r2SCAN predicts that Re on In's site in ZnInGaO4 in R3m has a distance between Re and its nearest neighbor O in the +1 charge state of 2.07 Å and a Re off-site displacement, q = +1 of 0.00 Å.
r2SCAN predicts that a rhenium atom occupying a hafnium lattice site (Re$_{Hf}$) in monoclinic HfO$_2$ in P2$_1$/c has a distance between Re and its nearest neighbor O in the -1 charge state of 2.02 Å, a Re off-site displacement, q = -1 of 0.20 Å, a distance between Re and its nearest neighbor O in the -3 charge state of 2.08 Å and a Re off-site displacement, q = -3 of 0.68 Å.
r2SCAN predicts that a rhenium atom occupying a magnesium lattice site (Re$_{Mg}$) in periclase (MgO) has a distance between Re and its nearest neighbor O in the +3 charge state of 1.97 Å, a Re off-site displacement, q = +3 of 0.01 Å, a distance between Re and its nearest neighbor O in the +2 charge state of 2.06 Å, a Re off-site displacement, q = +2 of 0.00 Å, a distance between Re and its nearest neighbor O in the +1 charge state of 2.09 Å and a Re off-site displacement, q = +1 of 0.01 Å.
r2SCAN gives a rhenium atom occupying a zinc lattice site (Re$_{Zn}$) in wurtzite ZnO in P6$_3$mc (remark: this charge state isn't settled) a distance between Re and its nearest neighbor O in the +2 charge state of 1.88 Å and a Re off-site displacement, q = +2 of 0.31 Å.
r2SCAN gives a rhenium atom occupying a zirconium lattice site (Re$_{Zr}$) in monoclinic ZrO$_2$ a distance between Re and its nearest neighbor O in the -1 charge state of 2.02 Å and a Re off-site displacement, q = -1 of 0.22 Å.
r2SCAN gives Re on Si's site in Si2ON2 in Cmc21 a distance between Re and its nearest neighbor O in the +1 charge state of 1.84 Å, a Re off-site displacement, q = +1 of 0.18 Å, a distance between Re and its nearest neighbor O in the 0 charge state of 1.85 Å, a Re off-site displacement, q = 0 of 0.28 Å, a distance between Re and its nearest neighbor O in the -2 charge state of 1.73 Å and a Re off-site displacement, q = -2 of 0.76 Å.
HSE06 gives Re on Si's site in alpha-quartz SiO2 in P3221 a distance between Re and its nearest neighbor O in the -1 charge state of 1.92 Å, a Re off-site displacement, q = -1 of 0.17 Å, a distance between Re and its nearest neighbor O in the -2 charge state of 1.85 Å, a Re off-site displacement, q = -2 of 0.72 Å, a distance between Re and its nearest neighbor O in the -3 charge state of 1.93 Å and a Re off-site displacement, q = -3 of 0.77 Å.